First-principles data

Q: What does r2SCAN meta-GGA give for the Al_Cu-C_i pair in copper (space group Fm$\bar{3}$m) (108-site supercell, 1.98 Å apart, sharing 4 host neighbours, C beside 5 Cu)?
A: The minimum C-Cu distance is 1.89 Å.

Task: estimate the LAK on r²SCAN geometries result for an In atom (neighbours O at 2.00, 2.13, 2.17, 2.19 and 2.21 Å; nearest metal Ga at 3.05 Å; 5.24 Å from the defect) at an O vacancy holding one H (charge 0; as H on metal; the missing O was bonded to 1 In and 2 Ga; nearest metals Ga at 1.6 Å, Ga at 1.9 Å, In at 2.5 Å, Zn at 3.3 Å and In at 3.5 Å) in amorphous mixed oxide of indium, gallium and zinc in the atomic proportions 1:3:2 (remark: not checked against measurements; a learned potential made the glass; it may ionize in a larger cell; the isotropic part lacks core polarization; this form is never the stable one in HSE06).
Answer: A$_{iso}$(¹¹⁵In) 62.0 MHz, ¹¹⁵In hyperfine coupling tensor principal component (smallest in magnitude) 60.5 MHz, principal ¹¹⁵In hyperfine coupling constant of intermediate magnitude 60.8 MHz and principal ¹¹⁵In hyperfine coupling constant of greatest magnitude 64.6 MHz

Q: What does rev-vdW-DF2 give for Mo(PF)F* → Mo(PF)* + F* on Mo(110) (remark: this method missed its lab check)?
A: The E$_{TS}$ − E$_{IS}$, with the adsorbed reactant as initial state is 0.59 eV.

Task: estimate the transition-state theory on r²SCAN+rVV10 result for the reaction MoCl5 → MoCl5* (between the inhibitors) at a full inhibitor layer of aniline (bound by aniline → C6H6N* + ½ H2; 4.5 per nm²) on TiN(100) (clean surface) (1.78 nm² cell, gas at 10 Pa) (remark: not checked against measurements; from a constrained structure, not a true saddle; the top may be a constrained point on the way into the layer; with estimated vibrations).
Answer: log10 of the backward rate constant (s⁻¹) at 400 °C -0.2

Task: estimate the PBEsol + Landauer transport result for a (011) twin boundary containing interstitial B atoms in TiSi$_2$ (Strukturbericht C54) (0.88 solute atoms per nm², with a the shortest axis and c the longest) (remark: the same calculation in r2SCAN missed its lab check on pure metals' clean boundaries; may not be converged).
Answer: added area-specific resistance vs. the undoped boundary 0.169 fΩ m², areal resistance 0.952 fΩ m², mean electron reflection probability 36.8 % and Landauer G/A 0.3864 ×10¹⁵ S/m²

Q: What does r²SCAN+rVV10 give for a shorted metal-ferroelectric-metal structure of Pca2_1 Hf$_{0.5}$Zr$_{0.5}$O$_2$(001) with O-terminated RuO$_2$(100) as top and bottom electrodes (8 cation planes thick, ordered alloy, rutile RuO2 strained to fit the film, abrupt single-domain model, polarization counted from cubic fluorite, polarized from bottom to top, with one O vacancy in the outermost layer at the top interface, one per 79 Å², neutral cell, planes counted from the interface that the polarization points away from) (remark: not checked against measurements; the film became distorted at an interface)?
A: The g(E$_F$) for cation layer 7 is 0.0018 per eV per cation and the g(E$_F$) for cation layer 8 is 0.039 per eV per cation.

Task: estimate the r2SCAN meta-GGA result for a single interstitial Na atom in a-ZrO$_2$ (charge +1, mean over cells' lowest sites) (remark: this method missed its lab check; a learned potential made the glass).
Answer: nearest-neighbour distance from Na 2.23 Å

Task: estimate the PBE0-D3(BJ)/SMD//B3LYP-D4 result for the aqueous reaction H2SO4 + In(OH)2(OIn(OH)2(H2O))(H2O) → S(O)2(OH)(OIn(OH)2(H2O)) + In(OH)3(H2O) (undissociated molecules at 1 mol/L in pure water, no explicit solvent) (remark: checked against only a few measurements).
Answer: Δ$_r$G(25 °C) -53.3 kJ mol⁻¹

Task: estimate the LAK on r²SCAN geometries result for an O atom (bonded to 2 Ga and 1 Zn; 3.48 Å from the defect) at interstitial H (charge -1; as a hydroxyl; nearest metals Ga at 2.4 Å, Zn at 2.5 Å, Zn at 2.5 Å, Ga at 2.8 Å and In at 3.0 Å) in amorphous In-Ga-Zn oxide (In:Ga:Zn = 1:4:1) (remark: such values missed their lab check; a learned potential made the glass; it may ionize in a larger cell; metals trap two of the electrons, and in HSE06 such forms are almost never as stable as charge +1).
Answer: C_Q(¹⁷O) 4.68 MHz

Q: What does rev-vdW-DF2 give for the reaction CCHCCHCO* → CHCCHC* + CO* on Rh(111) (remark: not checked against measurements)?
A: The energy change of the surface reaction, each species adsorbed on its own is -0.57 eV.

Task: estimate the B2GP-PLYP-D3(BJ)//ωB97X-D3(BJ) result for the reaction Si$_3$H$_8$(g) → SiH(SiH$_3$)$_2$(g) + H(g) (remark: not checked against measurements).
Answer: bond dissociation energy (BDE) at 0 K 3.57 eV

Q: What does r²SCAN+rVV10 give for the reaction Hf(MeCp)2Me(OMe) → C14H19HfO* + H* (by C-H scission; Hf(MeCp)2Me(OMe) = methoxo(methyl)bis(methylcyclopentadienyl)hafnium) at a full inhibitor layer of acetic acid (bound by AcOH → C2H3O2* + ½ H2; 7.6 per nm²), less one molecule per cell, on bare Ru(0001) (1.57 nm² cell)?
A: The q$_B$(reacting Ru, TS) from Bader charge analysis is 0.07 e, the q$_B$(reacting C, TS) from Bader charge analysis is -0.05 e and the q$_B$(reacting H, TS) from Bader charge analysis is -0.16 e.